Calculated properties

FeMn2Ni (space group P4/mmm)
functional: DFT-PBEsol
remark: not the ground state; doubtful
density of states within about 0.2 eV of the Fermi energy: 1.278 states/eV per atom
mean Fermi velocity ⟨v_F⟩: 2.219 10⁵ m/s
spin polarization ratio near the Fermi energy: -7.80 %
largest local spin magnetic moment μ_spin: 1.788 μ_B

VMoC2 (space group P4/mmm)
functional: DFT-r2SCAN
density of states within about 0.2 eV of the Fermi energy: 0.539 states/eV per atom
mean Fermi velocity ⟨v_F⟩: 5.671 10⁵ m/s

HfNiSi2 (space group Pmn2_1), biaxially strained by +1.5% in the (001) plane
functional: DFT (LDA)
density of states within about 0.2 eV of the Fermi energy: 0.296 states/eV per atom

PdPtZn2 (space group P4/mmm)
functional: DFT-r2SCAN
density of states within about 0.2 eV of the Fermi energy: 0.299 states/eV per atom
mean Fermi velocity ⟨v_F⟩: 8.391 10⁵ m/s

α-Zr, biaxially strained by -1.5% in the (10-10) plane
functional: DFT-r2SCAN
density of states within about 0.2 eV of the Fermi energy: 0.852 states/eV per atom
strain energy: 5.337 meV atom⁻¹
⟨σ_∥⟩ (tension positive): -2.392 GPa

TaReS2Te2 (space group P-6m2)
functional: DFT-r2SCAN
density of states within about 0.2 eV of the Fermi energy: 0.738 states/eV per atom

TaHfSi2 (space group Pmmn), on the lattice of ZrHfSi2
functional: revPBE
density of states within about 0.2 eV of the Fermi energy: 0.461 states/eV per atom

CoRu (space group Pm-3m), cell parameters taken from CoFe
functional: DFT-PBE
density of states within about 0.2 eV of the Fermi energy: 1.580 states/eV per atom
mean Fermi velocity ⟨v_F⟩: 3.320 10⁵ m/s
spin polarization ratio near the Fermi energy: -52.73 %
elastic stiffness coefficient c11: 258.3 GPa
elastic stiffness coefficient c12: 417.3 GPa
elastic stiffness coefficient c44: 225.8 GPa

LiPtCdGa (space group F-43m)
functional: DFT (LDA)
density of states within about 0.2 eV of the Fermi energy: 0.285 states/eV per atom
mean Fermi velocity ⟨v_F⟩: 11.07 10⁵ m/s

Bi3Sb (space group Cm)
functional: DFT-PBE
remark: doubtful
density of states within about 0.2 eV of the Fermi energy: 0.091 states/eV per atom

ZrNbTi2Si4 (space group Pmmm)
functional: LDA (VWN)
density of states within about 0.2 eV of the Fermi energy: 0.577 states/eV per atom

RhPtAl2 (space group P4/mmm)
functional: MS2
density of states within about 0.2 eV of the Fermi energy: 0.403 states/eV per atom
mean Fermi velocity ⟨v_F⟩: 6.021 10⁵ m/s